We ran PBEsol on HSE06 geometries on the N_O-N_O associate in zircon-type ZrSiO₄ (charge +1, spin 1/2, about C1 symmetry, nucleus: Zr with 7 O at 2.10 to 2.29 Å and 1 N at 2.43 Å, 3.3 Å from the atom with the most spin) (remark: a lower, rearranged state exists) and found that its CQ(⁹¹Zr) is -29.6 MHz and its ∫(ρ↑ − ρ↓) dV over the atom's Voronoi cell is 0.035 electrons. We ran r2SCAN on an O atom (bonded to 2 In and 2 Zn; 2.90 Å from the defect) at an O vacancy holding one H (charge -1; as H on metal; the missing O was bonded to 1 In and 3 Zn; nearest metals Zn at 1.9 Å, Zn at 2.1 Å, In at 2.3 Å, Zn at 2.4 Å and Zn at 2.8 Å) in amorphous In-Zn-O with In:Zn = 1:2 (remark: such values missed their lab check; a learned potential made the glass; it may ionize in a larger cell; metals trap two of the electrons, and in HSE06 such forms are almost never as stable as charge +1) and found that its ¹⁷O quadrupole coupling constant (C_Q) is 2.41 MHz and its quadrupolar asymmetry parameter ηQ is 0.47. When the ligand redistribution RhF₆(g) + SiCl₄(g) → RhClF₅(g) + SiCl₃F(g) is calculated with ωB97X-D3(BJ), the transition-state entropy at 298 K and 1 bar (relative to the separated reactants, quartet path, step 2 of 2) is -113.7 J/(mol K) and the zero-point contribution to the transition-state enthalpy (relative to the separated reactants, quartet path, step 2 of 2) is -1.7 kJ/mol. We ran HSE06 on the B_Si-Al_Si associate in 4H-SiC (4H polytype, charge -1, spin 1/2, on the hexagonal site of Si and the quasi-cubic site of Si, about Cs symmetry, nucleus: Si with 4 C at 1.86 to 1.89 Å, 1.86 Å from the atom with the most spin) and found that its ∫(ρ↑ − ρ↓) dV over the atom's Voronoi cell is 0.007 electrons, its l = 0 projected spin population in the atom's PAW sphere is -0.003 electrons, its Np↑ − Np↓ in the atom's PAW sphere is -0.007 electrons and its d contribution to the site's PAW-sphere spin magnetisation is 0.010 electrons. When Si cluster model SiF₃-SiH₂SiH₃ undergoing Si-Si oxidation by aqueous peroxyacetic acid (3 additional explicit water molecules, 1 M etchant, stepwise oxidation) is calculated with LC-ωPBE-D3(BJ)/SMD//B3LYP-D4 (remark: this method missed its lab check; the change with temperature is unreliable), the log10(k_Eyring/s⁻¹) per bond at 80 °C with 1 mol/L etchant is 1.9. We ran r²SCAN on HSE06 geometries on the Vac_O-Sc_Hf associate in monoclinic HfO₂ (charge 0, spin 1/2, on the O site with 3 Hf at a mean 2.08 Å, about C1 symmetry, nucleus: O with 2 Hf at 2.02 to 2.04 Å and 1 Sc at 2.12 Å, 3.65 Å from the atom with the most spin) and found that its ¹⁷O quadrupolar coupling constant CQ is 0.86 MHz and its ∫(ρ↑ − ρ↓) dV over the atom's Voronoi cell is 0.035 electrons. When Ag substituting for Zr in amorphous Zr₄₁Si₁₁N₄₈ (unweighted average over sites) is calculated with PBEsol on r²SCAN geometries (remark: not checked against measurements; a learned potential made the glass), the substitutional energy with respect to bulk silver and bulk zirconium is 4.04 eV. When gaseous GeMe(OMe) (name: methoxo(methyl)germanium) is calculated with G0W0@ωB97X-D3(BJ)//ωB97X-D3(BJ), the vertical ionization energy from occupied level 7 (counted from the HOMO, degenerate levels as one) is 15.4 eV and the vertical ionization energy from occupied level 8 (counted from the HOMO, degenerate levels as one) is 17.0 eV. When the band of the torsion of OH bonded to Ga (one mode per cell) at the reacting site after the step O-HfCl3* + H2O → O-HfCl2(OH)* + HCl (earlier: HfCl4 binds at O-H and loses Cl as HCl) on amorphous InGaZnO4 with 6.9 OH per nm² (1.2 nm² cell) is calculated with PBEsol (remark: not checked against measurements; one small patch, and a learned potential made the glass; other bonds also changed, which the equation doesn't show; the product may have lower forms), the per-cell infrared absorption intensity for light polarized normal to the surface is 18 km/mol. When the Ir_Pb defect in Pb₂ZrTiO₆ (R3m) (at the 3a Wyckoff position, CN = 9 (O), d_avg = 2.77 Å, Δμi = 0 for all exchanged species, referenced to the pure elements) is calculated with HSE06 (remark: a lower state may be missing; a hybrid suits this metal reservoir poorly; not checked against measurements), the formation energy at the VBM for charge state -1 is 4.89 eV. We ran PBE0-D3(BJ)//ωB97X-D3(BJ) on the gas-phase dissociative ionization e⁻ + MoO(NMe2) → MoO + NMe2⁺ (rearranged) + 2 e⁻ (remark: not checked against measurements) and found that its thermodynamic threshold energy at 0 K is 9.40 eV. We ran HSE06 on the Sc_Ga-Mn_Ga associate in wurtzite GaN (charge -1, spin 5/2, about Cs symmetry, nucleus: Ga with 4 N at 1.90 to 1.97 Å, 3.18 Å from the atom with the most spin, mean of 2 alike) and found that its ⁶⁹Ga quadrupole coupling constant is -12.5 MHz, its electric field gradient asymmetry parameter is 0.16, its ∫(ρ↑ − ρ↓) dV over the atom's Voronoi cell is 0.008 electrons, its l = 0 projected spin population in the atom's PAW sphere is 0.002 electrons, its Np↑ − Np↓ in the atom's PAW sphere is 0.003 electrons and its d contribution to the site's PAW-sphere spin magnetisation is 0.002 electrons. When the Y_Hf-C_O associate in HfZrO₄ (Pc) (polar orthorhombic phase, Hf and Zr in alternate (001) planes, charge 0, spin 1/2, on the O site with 2 Hf and 2 Zr at a mean 2.19 Å, about C1 symmetry, nucleus: Hf with 6 O at 2.07 to 2.24 Å and 1 C at 2.41 Å, 2.41 Å from the atom with the most spin) is calculated with HSE06 (remark: this charge is never the stable one; the isotropic part lacks core polarization), the ¹⁷⁷Hf Fermi contact hyperfine interaction is 67.7 MHz and the axial part (A∥ − A_iso)/2 of the ¹⁷⁷Hf hyperfine tensor is 6.52 MHz. We ran r²SCAN+rVV10 on the band of the antisymmetric Si-C stretch of CH3 bonded to Si (mixed with the rock of CH3 bonded to Si; one mode per cell) at the reacting site after the step SiMe3(NMe2) → SiMe3* + NMe2* on unpassivated Ge(100) reconstructed into asymmetric dimers with p(2×2) periodicity (supercell cross-section 1.3 nm²) (remark: the product may have lower forms) and found that its average length of the stretching bonds is 1.871 Å, its interatomic force constant along the bond axis, from the Cartesian Hessian is 14.3 eV/Å² and its share of the assigned vibration in the band is 50 %. When gaseous WHF (name: fluorohydridotungsten) is calculated with G0W0@ωB97X-D3(BJ)//ωB97X-D3(BJ) (remark: not checked against measurements), the vertical ionization energy from occupied level 7 (counted from the HOMO, degenerate levels as one) is 15.0 eV, the vertical ionization energy from occupied level 8 (counted from the HOMO, degenerate levels as one) is 15.6 eV and the vertical ionization energy from occupied level 9 (counted from the HOMO, degenerate levels as one) is 35.5 eV. We ran ωB97M-V/C-PCM//B3LYP-D4 on the aqueous cleavage of the Si-Si bond of Si(OH)2-Si on an edge of a ten-atom cage cut from silicon and capped with H, as on a (100) face (a cluster model of silicon) by water (helped by NH3) (3 further explicit waters, etchant at 1 mol/L, associative path) (remark: this method missed its lab check; the change with temperature is unreliable) and found that its log10(k_Eyring/s⁻¹) per bond at 80 °C with 1 mol/L etchant is 3.1.